formula; space group; system; functional; remark; result
α-aluminum(III) oxide; R-3c, no. 167; bismuth atom occupying an aluminum lattice site, defect charge -1, electron spin 1/2, point symmetry ~C3; HSE06; -; "sum of Al atomic spin populations 0.05 electrons; sum of Bi atomic spin populations 0.49 electrons; sum of O atomic spin populations 0.46 electrons"
MoC; P-6m2, No. 187; tin hopping between interstitial positions; r2SCAN; -; "Q_Bader(Sn), lowest-energy state 0.11 e; Sn magnetic moment in the lowest-energy configuration 0 μ_B; defect-induced volume change upon relaxation, lowest-energy state 23.1 Å^3; shortest Sn–Mo interatomic distance in the most stable configuration 2.42 angstrom; shortest Sn–C interatomic distance in the most stable configuration 2.86 angstrom"
amorphous GaZnO_x (Ga/Zn = 1/2); -; "O atom (bonded to 1 Ga and 2 Zn; 3.85 Å from the defect) at an O vacancy holding one H (charge -1; as H on metal; the missing O was bonded to 1 Ga and 3 Zn; nearest metals Zn at 1.8 Å, Zn at 1.9 Å, Ga at 2.3 Å, Zn at 2.4 Å and Zn at 3.3 Å)"; r2SCAN; "such values missed their lab check; a learned potential made the glass; metals trap two of the electrons, and in HSE06 such forms are almost never as stable as charge +1; includes a lasting rearrangement of the glass"; "C_Q (e²qQ/h) of ¹⁷O 4.47 MHz; quadrupole asymmetry parameter η 0.80"
monoclinic HfO2; -; (N_i–Ti_Hf) defect complex, net spin 1 μB at charge 0 and 0 μB at charge -1; HSE06; "one charge is never the lowest (negative U); such values missed their lab check"; emission FWHM at 0 K for electron capture in charge state 0 0.56 eV
Nb2N; P-31m; Sb migration by the interstitial mechanism; RPBE on r²SCAN geometries; "not checked against measurements; a lower, disordered structure isn't counted"; "migration energy in the (001) plane 0.81 eV; migration energy for three-dimensional diffusion 1.91 eV; transition-state solution energy of Sb, highest saddle, vs. elemental bulk Sb 8.71 eV; true interstitial energy above the ground-state configuration on a host lattice site 0.31 eV; direct interstitial hopping barrier (no intermediate substitutional configuration) 0.51 eV"
Ba-Ta co-doped Pbcn Hf0.5Zr0.5O2 (3.12 cat.% Ba, 6.25 cat.% Ta); -; stress-free, one quasi-random Zr15Hf14Ta2BaO64 cell; PBEsol; not checked against measurements; "pseudocubic short-axis length 4.953 angstrom; intermediate edge length of the pseudocubic cell 5.212 angstrom; maximum pseudocubic lattice parameter 5.714 angstrom"
Se on Si's site near the interface of pseudomorphic Si0.75Ge0.25 on Si(001); -; 2.0 Å into the Si from interface 1, at a site bonded to 4 Si; HSE06; "one site in one model; this method missed its lab check"; "+1/0 trap level above the silicon valence band edge 0.90 eV; thermodynamic transition level (+1/0), energy below the conduction band minimum of Si 0.23 eV"
Si vacancy near the SiO2 interface with fully relaxed (001)-oriented Si0.25Ge0.75; -; 1.0 Å into the Si0.25Ge0.75 from interface 1, at a site bonded to 1 Ge + 1 O + 2 Si; HISS; "one site in one model; one charge is only metastable; a nearby site is lower; a lower state of another sort isn't counted; includes a wider rearrangement of the stack; its rebonding leaves an atom further out short of a bond; the same calculation in HSE06 missed its lab check"; trap energy ET − EV for the +1/0 transition, with respect to the Si0.25Ge0.75 valence band -0.14 eV
InGaZnO4; P2/m, No. 10; (V_Ga–W_In) defect complex, Ga and Zn ordered in rows, charge -1, spin 1/2, on the In site with 6 O at a mean 2.19 Å, about C1 symmetry, nucleus: In with 6 O at 2.12 to 2.26 Å, 3.34 Å from the atom with the most spin; r²SCAN on HSE06 geometries; "sensitive to the k-mesh; the isotropic part lacks core polarization"; "indium-115 isotropic HFC constant 421 MHz; anisotropic ¹¹⁵In hyperfine interaction constant b (A∥ = a + 2b) 4.49 MHz"
a free-standing (110) film of 6 cation layers cut from rutile (P42/mnm) TiO2; -; 2×1 cell, bare, doped with 1 Y for Ti and 1 interstitial H per 38 Å² cell, dopants in the outermost cation layer; LDA on r²SCAN+rVV10 geometries; not checked against measurements; "solution energy (taking up bixbyite Y2O3 and H2O and giving off rutile TiO2) -0.298 eV per Y; E_vac offset change vs. undoped film (dopant-side face − far face) -1.21 eV"
amorphous indium gallium zinc oxide with an atomic ratio of In:Ga:Zn = 1:3:6; -; "In atom (bonded to 6 O; 3.80 Å from the defect) at an O vacancy (charge 0; the missing O was bonded to 2 Ga and 1 Zn; nearest metals Ga at 1.0 Å, Ga at 2.0 Å, Zn at 2.4 Å, Zn at 3.1 Å and Zn at 3.6 Å)"; LAK on r²SCAN geometries; "such values missed their lab check, which had only other elements; a learned potential made the glass"; QCC C_Q for In-115 219 MHz
CdSe; P63mc, No. 186; cleavage fracture on (10-10) planes, wurtzite structure, cut between atomic planes 2.50 Å apart, with Cd and Se outermost on both sides; r2SCAN; on a k-mesh that may miss the band edges; "calculated energy gap Eg with the separation across the cleavage plane rigidly increased by 1.05 Å 0.89 eV; calculated energy gap Eg with the separation across the cleavage plane rigidly increased by 1.4 Å 0.84 eV; calculated energy gap Eg with the separation across the cleavage plane rigidly increased by 1.9 Å 0.81 eV; calculated energy gap Eg with the separation across the cleavage plane rigidly increased by 2.6 Å 0.81 eV; calculated energy gap Eg with the separation across the cleavage plane rigidly increased by 3.6 Å 0.84 eV"
CH3CCH2* → CH3CCH* + H* on the Si/Ti-terminated C54-TiSi2(131) surface (lattice parameters a < b < c); -; -; harmonic transition-state theory on RPBE//rev-vdW-DF2; -; "log10 of the forward rate coefficient in s⁻¹ at 200 °C 11.5; log10 of the forward rate coefficient in s⁻¹ at 300 °C 11.8; log10 of the forward rate coefficient in s⁻¹ at 400 °C 12.0; log10 of the backward rate constant in site⁻¹ s⁻¹ at 300 °C and unit coverages 8.4"
Si–O bond-breaking reaction of the HF2⁻ anion with the gallium silicate cluster Si(OH)3-OGa(OH)2(H2O) in water; -; 3 further explicit waters, etchant at 1 mol/L, associative path; r²SCAN-D4/SMD//B3LYP-D4; "this method missed its lab check; the metal has fewer neighbors than in many solids, so may react far more easily than its film; the metal may hold too few waters; forms with a further bridge, which can be much lower, were left out"; "activation free energy at 25 °C (largest rise from the reactants or any earlier minimum) 46.1 kJ mol⁻¹; log10(k_Eyring/s⁻¹) per bond at 25 °C with 1 mol/L etchant 4.7"
amorphous InGaO_x (In/Ga = 1/2); -; "Ga atom (bonded to 4 O; 1.78 Å from the defect) at an O vacancy with one H 3.4 Å away (charge +1; as H on metal; the missing O was bonded to 1 In and 3 Ga; the metals nearest to the vacant site are Ga at 1.8 Å, Ga at 2.0 Å, Ga at 2.2 Å, In at 2.7 Å and Ga at 3.3 Å)"; LAK on r²SCAN geometries; "such values missed their lab check; a learned potential made the glass"; ⁷¹Ga NMR quadrupolar coupling parameter C_Q 29.3 MHz
Mo/o-ZrO2/Mo stack in short circuit ((001)-oriented Pca2_1 film, (110)-oriented metal); -; 8 cation planes thick, bcc Mo strained to fit the film, abrupt single-domain model, polarization counted from cubic fluorite, with 1/2 O removed and 1/2 F added for each outermost cation at its top interface, polarized away from the top interface; HSE06 band edges on the r²SCAN+rVV10 line-up; this method missed its lab check; "conduction-band offset from the electrode Fermi level (P away from the interface) 1.80 eV; EC − EF at the interface that the polarisation points towards 1.84 eV; p-type Schottky barrier with polarisation pointing away from the interface 3.75 eV; hole SBH at the interface on the head side of the polarization vector 3.72 eV"